Calculated properties

crystal; symmetry; system; functional; remark; result
Ru(0001) (clean surface); -; reaction SiMe3Cl → SiC2H6* + CH3* + Cl* (SiMe3Cl = chlorotrimethylsilane), surface cell area 1.01 nm², p = 10 Pa; transition-state theory on r2SCAN+rVV10; "this method missed its lab check on sticking probabilities; other bonds change too; with estimated vibrations"; "lg(r_net / s⁻¹) per site, competing pathways excluded, T = 150 °C 2.7; lg(r_net / s⁻¹) per site, competing pathways excluded, T = 250 °C 2.2; lg(r_net / s⁻¹) per site, competing pathways excluded, T = 350 °C 2.0; lg(r_net / s⁻¹) per site, competing pathways excluded, T = 450 °C 1.8"
BaRh2B2; No. 139; after r2SCAN structural relaxation; LAK + Boltzmann transport with a constant mean free path; not checked against measurements; "transverse ordinary magnetoresistance Δρ/ρ_0 (three-axis mean, B × mean free path = 100 T·nm) 2.6 %; transverse ordinary magnetoresistance Δρ/ρ_0 (three-axis mean, B × mean free path = 1000 T·nm) 68 %; relative resistivity change from orbital motion in a longitudinal magnetic field, averaged over three axes at Bℓ = 100 T nm 0.83 %; relative resistivity change from orbital motion in a longitudinal magnetic field, averaged over three axes at Bℓ = 1000 T nm 11 %"
glassy InGaZnO4; -; "O atom (bonded to 2 In and 2 Zn; 3.42 Å from the defect) at interstitial H (charge -1; as a hydroxyl; nearest metals Ga at 2.3 Å, Ga at 2.4 Å, Zn at 2.4 Å, In at 2.6 Å and Zn at 2.7 Å)"; DFT (r2SCAN); "not checked against measurements; a learned potential made the glass; it may ionize in a larger cell; metals trap two of the electrons, and in HSE06 such forms are almost never as stable as charge +1; includes a lasting rearrangement of the glass; without the cell's charged background, about 0.2 eV higher per unit of positive charge; with the core hole its sign may differ"; "ΔE_B(O 1s, initial state) with respect to the pristine-film O average -0.20 eV; O 1s BE shift (initial state only, same atom, defective minus pristine) 0.10 eV"
CO2 on the wurtzite ZnO(10-10) facet, hydroxylated with 3.0 terminal and 3.0 bridging OH per nm² and carrying 3.0 H2O per nm²; -; non-dissociative adsorption, θ = 0.75 nm⁻²; r2SCAN+rVV10; "not checked against measurements; at best metastable, as a reacted form is lower in r2SCAN+rVV10"; ΔE_ads (negative means binding) -0.39 eV
amorphous HfO2 with 6.7 OH per nm²; -; reaction OH* + FC6H4NH2 → C6H5FN* + H2O, 1.19 nm² cell; r2SCAN+rVV10; one patch of a glass that a learned potential made; Hf–N bond length of the newly formed bond in the product 2.13 angstrom
the gas-phase dissociative ionization e⁻ + WBr3 → WBr2⁺ + Br + 2 e⁻; -; -; PBE0-D3(BJ)//ωB97X-D3(BJ); not checked against measurements; reaction threshold energy from thermochemistry at 0 K 11.67 eV
a shorted capacitor of tetragonal (P4mm) BaTiO3 (001) between SrO-ended SrRuO3(001) electrodes; -; 17 cation planes thick, ending in TiO2, cubic perovskite SrRuO3 strained to fit the film, abrupt single-domain model, with Hf in place of all the outermost cations at its top interface, at the top electrode; PBEsol on r2SCAN+rVV10 geometries; "the same calculation in r2SCAN+rVV10 missed its lab check; a band edge may be pinned at the Fermi level; includes any change in the interface's bonding"; electron barrier with polarization pointing away from the electrode minus that with it pointing toward the electrode 0.58 eV
P21/c HfO2 with 9.38% of the cations replaced by Mg, charge-balanced by O vacancies at 4.69% site concentration; -; unstressed, disorder represented by a single Hf29Mg3O61 quasirandom cell; DFT (r2SCAN); not checked against measurements; "min(a_pc, b_pc, c_pc) 5.126 angstrom; second-longest pseudocubic lattice parameter 5.135 angstrom; largest pseudocubic lattice parameter 5.285 angstrom"
the gas-phase reaction Ru(CH2CHCHCH2)(PhEt) → Ru(CH2CHCHCH2) + PhEt; -; PhEt: ethylbenzene; r2SCAN-D4//PBE0-D3(BJ); not checked against measurements; ΔH_298K of reaction 311.4 kJ mol⁻¹
Ir(111) + 7.9 F/nm² (adsorbed on the bare surface); -; removal of one surface atom as IrF4(g), surface area of 0.76 nm² per cell; RPBE//r2SCAN+rVV10; "not checked against measurements; an upper bound"; ΔE_rem (minimum over sites found, any ligands supplied by the surface) 3.03 eV
non-crystalline In–Ga–Zn oxide with [In]:[Ga]:[Zn] = 10:1:1; -; "O atom (bonded to 4 In; 3.61 Å from the defect) at an O vacancy holding one H (charge -1; as H on metal; the missing O was bonded to 4 In; nearest metals In at 1.7 Å, In at 1.9 Å, In at 2.2 Å, In at 3.1 Å and In at 3.7 Å)"; DFT (r2SCAN); "such values missed their lab check; a learned potential made the glass; it may ionize in a larger cell; metals trap two of the electrons, and in HSE06 such forms are almost never as stable as charge +1"; "¹⁷O NMR quadrupolar coupling parameter C_Q -0.83 MHz; quadrupole asymmetry parameter η 0.78"
adsorbate-free Mo(110) surface; -; ordered monolayer of the carboxylic acid C13H10O2 (R-COOH → RCOO* + ½ H2, R = biphenyl-4-yl), areal density 3.58 nm⁻², 1-molecule supercell; BEEF-vdW on rev-vdW-DF2 geometries; not checked against measurements; WF of the uncoated surface 4.79 eV